{"compound": "Pd7Al", "space_group": "Fm-3m", "system": "neutral Pd vacancy (next to 2 Al and 10 Pd), 32-atom supercell", "method": "DFT (PBEsol)", "density of states within about 0.4 eV of the Fermi level [states/eV per atom]": 1.114}
{"compound": "Mg2Ir3Zn3", "space_group": "Amm2", "system": "(010) face, 11.8 Å thick film", "method": "HSE06 hybrid DFT", "calculated band gap [eV]": 0.00}
{"compound": "SrPbTeO6", "space_group": "P312", "system": "neutral H interstitial, 27-atom cell, from the pure elements", "method": "r2SCAN meta-GGA", "remark": "doubtful: a missing or small moment may come from starting with too little spin, or none", "formation energy [eV]": -0.01}
{"compound": "SrZrPI", "space_group": "R3m", "system": "(11-20) face, 4.0 Å thick film", "method": "HSE12s", "calculated band gap [eV]": 0.17}
{"compound": "Nb2Cr3Fe", "space_group": "R-3m", "system": "Mo on the Nb site, site fraction 1/8", "method": "r2SCAN meta-GGA", "substitution energy [eV]": 0.41}
{"compound": "rocksalt PbSe", "system": "Rh on the Pb site, site fraction 1/16", "method": "r2SCAN meta-GGA", "lattice constant a [Å]": 6.131, "mean distance from the doped site to its 6 nearest neighbours [Å]": 2.705, "change in volume per atom [%]": -2.333}
{"compound": "Nb4Pd4SiGe3", "space_group": "Pm", "method": "DFT (PBEsol)", "formation energy [eV per atom]": -0.61}
{"compound": "HfCoAl", "space_group": "P31m", "system": "Ru on the Co site (9-fold site), site fraction 1/9", "method": "r2SCAN meta-GGA", "substitution energy [eV]": -0.39}
{"compound": "Al2S2Se", "space_group": "I41md", "method": "PET-MAD-S 1.6 (machine-learned potential)", "volume [Å³ per atom]": 24.6}
{"compound": "RbMnO4", "space_group": "Pnma", "system": "(001) face, 3.8 Å thick film", "method": "HSE12s", "calculated smallest direct gap [eV]": 3.875}
{"compound": "Mg2SiO4", "space_group": "P-3m1", "system": "Te on the Si site, site fraction 1/6", "method": "HSE06 hybrid DFT", "lattice constant a [Å]": 6.039, "lattice constant c [Å]": 4.875, "mean distance from the doped site to its 4 nearest neighbours [Å]": 1.980, "change in volume per atom [%]": 3.837}
{"compound": "ZrNbTe4", "space_group": "C2/m", "system": "neutral Te-on-Nb antisite defect, 36-atom supercell", "method": "rev-vdW-DF2", "density of states within about 0.4 eV of the Fermi level [states/eV per atom]": 0.504}
{"compound": "Pd4Au4Bi", "system": "slab cut parallel to the (100) plane, approximately 9 Å thick, indexed in the ordered unit cell, with Cu on the outermost Au sites", "method": "DFT (PBEsol)", "mean distance to the nearest neighbour [Å]": 2.685, "height between the outermost atoms [Å]": 6.917, "distance from a replaced site to the nearest atom of the rest of the film [Å]": 2.598}
{"compound": "Ti2VSi2Ge", "space_group": "Cmmm", "system": "neutral Si vacancy, 36-atom supercell", "method": "DFT (PBEsol)", "density of states within about 0.4 eV of the Fermi level [states/eV per atom]": 0.718}
{"compound": "Mn3Co", "space_group": "P63/mmc", "system": "(0001) face, 5.8 Å thick film", "method": "DFT-LDA", "remark": "doubtful: it includes the strain energy of another functional's geometry", "surface energy [J/m²]": 5.37}
{"compound": "In2GaN3", "space_group": "Cc", "system": "Al on the Ga site, site fraction 1/6", "method": "r2SCAN meta-GGA", "lattice constant a [Å]": 10.26, "lattice constant b [Å]": 5.933, "lattice constant c [Å]": 6.454, "mean distance from the doped site to its 4 nearest neighbours [Å]": 1.916, "change in volume per atom [%]": -0.510}
{"compound": "LuSeO3F", "space_group": "P21/m", "system": "(010) face, 13.8 Å thick film", "method": "r²SCAN+rVV10", "remark": "doubtful: the cells may differ in a second way, such as a distortion that only some of them made, so their differences needn't come from the stated change", "electron affinity [eV]": 2.61}
{"compound": "La6BiO12", "space_group": "R-3", "system": "F on the O site (next to 1 Bi), site fraction 1/24", "method": "r2SCAN meta-GGA", "density of states within about 0.4 eV of the Fermi level [states/eV per atom]": 0.713}
{"compound": "HfPt2S2Se4", "space_group": "C2/m", "method": "rVV10", "remark": "without LO-TO splitting", "highest zone-center phonon frequency [cm⁻¹]": 304}
{"compound": "RuNiSi", "space_group": "Pnma", "system": "(100) face, 8.2 Å thick film", "method": "MACE-MPA-0 (machine-learned potential)", "surface energy [J/m²]": 2.40}
{"compound": "Ti3NTe", "space_group": "Cmcm", "method": "HSE06 hybrid DFT", "density of states within about 0.4 eV of the Fermi level [states/eV per atom]": 0.543}
{"compound": "Al2SbBi", "space_group": "I-42d", "system": "(110) surface, 4.4 Å film", "method": "HSE06 hybrid DFT", "calculated smallest direct gap [eV]": 2.024}
{"compound": "Ba2PdCuAl6", "space_group": "R-3m", "system": "neutral Al-on-Cu antisite defect, 40-atom supercell", "method": "HSE06 hybrid DFT", "density of states within about 0.4 eV of the Fermi level [states/eV per atom]": 0.249}
{"compound": "HfSnSi2O8", "space_group": "Cmmm", "method": "DD-r²SCANH", "calculated widest gap near the Fermi level [eV]": 5.969, "calculated gap between filled and empty levels [eV]": 5.969}